TaIrRhZn (space group I-4m2, tetragonal) | r²SCAN+SOC | formation energy per atom: -0.65 eV/atom
Ca2Zn3(100) surface (space group P4/mbm, tetragonal), slab thickness = 7.0 Å | r2SCAN meta-GGA | specific surface energy: 0.64 J/m2
Cu4Zn3Al2(10-10) surface (space group P-3m1, trigonal), slab thickness = 3.6 Å | r²SCAN+rVV10 (remark: doubtful: it includes the strain energy of another functional's geometry) | specific surface energy: 1.67 J/m2
LiAgAlGaS4 (space group I-4) | r2SCAN meta-GGA | calculated band gap: 2.87 eV
InGeS3, sheet | TM | conduction band minimum below the vacuum level: 4.24 eV
Fe2Co3Ni2, (100) film, roughly 8 angstroms thick, using the ordered phase's crystallographic axes, outermost iron atoms replaced by copper | HSEsol | magnetic moment: 1.49 Bohr magnetons per atom
FeCo2Ni (space group P4mm), (110) surface, 5.2 Å film | r2SCAN meta-GGA | mean density of states in a window of roughly ±0.2 eV centred on E_F: 0.794 states/eV per atom | electron spin polarization in an energy window around E_F: -53.54 % | largest local magnetic moment (spin contribution): 3.093 μ_B
zinc blende ZnSe (space group F-43m, cubic), C on the Se site, 12.5% C substitution | DFT (PBEsol) | calculated widest gap in the density of states around E_F: 1.350 eV | calculated HOMO-LUMO gap: 0.000 eV; vs lab value: undoped ZnSe (cubic, F-43m): band gap 2.67 eV (300 K)
BaAu2GeTe4(010) surface (space group I222, orthorhombic), slab thickness = 11.9 Å | optPBE-vdW | calculated band gap: 0.83 eV
AgAlSiTe4 (space group I-4, tetragonal), neutral interstitial Te, 35-atom supercell, referenced to the pure elements | optB88-vdW (remark: doubtful: it includes the strain energy of another functional's geometry) | defect formation energy: 2.41 eV
Sn2GeSi (space group Pm, monoclinic), Sb on the Sn site (site 4 of 6), on 1 of 12 sublattice sites | DFT (PBEsol) | ΔE_sub: 0.54 eV
Hf3VC2As2 (space group P3m1, trigonal) | PBEsol+DMFT | largest long-lived d-shell local moment in the paramagnetic state: 0.253 μ_B | largest instantaneous d-shell moment m_inst: 1.842 μ_B